Simulation summary

Calculations on TiN [#63] (constrained to the MoN lattice) with HSE12 yield an electronic DOS in a window of about ±0.4 eV centered on the Fermi energy of 0.393 states/eV per atom.
Calculations on Ni2PtAg3Bi6 [#148] (under biaxial strain of +0.5% in the (0001) plane) with DFT (PBEsol) yield an electronic DOS in a window of about ±0.4 eV centered on the Fermi energy of 0.412 states/eV per atom, an E_strain of 0.479 meV/atom and an average in-plane stress (σ_xx + σ_yy)/2 (tensile > 0) of 0.639 GPa.
With hybrid DFT (HSE06), we obtain for ordered Ti2Mg0.25Cd0.75 [#12] (remark: doubtful: the average over energy may be far from the value at the Fermi level itself, and can even change the other way) an electronic DOS in a window of about ±0.4 eV centered on the Fermi energy of 0.409 states/eV per atom.
With DFT (r2SCAN), we obtain for 9R-BaRuO3 [#166] (uniaxial [0001] strain of +0.8%) an electronic DOS in a window of about ±0.4 eV centered on the Fermi energy of 0.586 states/eV per atom, an E_strain of 0.612 meV/atom and an applied uniaxial stress (σ > 0 for tension) of 1.779 GPa.
With DFT-LDA, we obtain for CrFe2Ir9 [P-3m1] an electronic DOS in a window of about ±0.4 eV centered on the Fermi energy of 1.219 states/eV per atom, a spin polarization near the Fermi level of 7.70 % and a highest spin moment of any atom of 1.716 Bohr magnetons.
Calculations on ordered Ta5Mo0.5W0.5 [#12] (+1.5% (001) biaxial strain, out-of-plane dimension fixed) with DFT (r2SCAN) yield an electronic DOS in a window of about ±0.4 eV centered on the Fermi energy of 1.121 states/eV per atom, an E_strain of 11.25 meV/atom and an average in-plane stress (σ_xx + σ_yy)/2 (tensile > 0) of 6.482 GPa.
With MS-PBEl, we obtain for Ti4GeSi7 [P4mm] an electronic DOS in a window of about ±0.4 eV centered on the Fermi energy of 0.722 states/eV per atom.
Calculations on Sc2Mn2RuSn [#12] with rMS-RPBEl yield an electronic DOS in a window of about ±0.4 eV centered on the Fermi energy of 0.751 states/eV per atom, a spin polarization near the Fermi level of -34.17 % and a highest spin moment of any atom of 3.570 Bohr magnetons.